Calculated properties

crystal & space group & system & theory & remark & bulk modulus [GPa] & observed \\
\hline
trigonal MgP$_2$O$_6$ (magnesium metaphosphate) & No. 162 & - & vdW-DF2 & - & 160 & - \\
tetragonal Sr$_4$Al$_5$La intermetallic & No. 123 & - & PBEsol & - & 36 & - \\
cubic VMnFe$_4$ intermetallic & No. 216 & with the lattice vectors of VMoFe$_4$ & PBEsol & doubtful & 176 & - \\
Ba6CdBiSb & P-6 & - & SevenNet-0 (machine-learned potential) & - & 20 & - \\
orthorhombic Fe$_3$Se (iron selenide) & No. 63 & - & r2SCAN & - & 99 & - \\
tetragonal Sc$_3$PdNi$_2$ intermetallic & No. 123 & - & MACE-MPA-0 (machine-learned potential) & - & 107 & - \\
trigonal SrIrRhO$_6$ (strontium iridium rhodium oxide) & No. 162 & - & MACE-MPA-0 (machine-learned potential) & - & 76 & - \\
orthorhombic PdSnS (palladium tin sulfide) & No. 29 & - & r2SCAN & - & 104 & - \\
tetragonal CaIr$_2$Pb$_7$ intermetallic & No. 139 & - & PET-OMat-S (machine-learned potential) & - & 61 & - \\
orthorhombic BiVO$_4$ (bismuth vanadate) & No. 63 & - & PET-MAD-S 1.6 (machine-learned potential) & - & 61 & BiVO4 (C2/c): bulk modulus 150 GPa \\
tetragonal MgSc$_2$Se$_4$ (magnesium scandium selenide) & No. 82 & - & PET-OMat-S+D3(BJ) (machine-learned potential) & - & 27 & - \\
orthorhombic Fr$_3$RbAu$_4$ intermetallic & No. 47 & - & PBEsol & - & 16 & - \\
AlB2-type niobium diboride & - & - & r2SCAN & - & 297 & - \\
Ba2ZrO2Se2 & I4/mmm & - & HSE06 & - & 67 & - \\
cubic Sn$_4$GaS$_8$ (tin gallium sulfide) & No. 216 & - & PBEsol & - & 47 & - \\
tetragonal CaAgZnSi$_2$ (calcium silver zinc silicide) & No. 119 & - & r2SCAN & - & 82 & - \\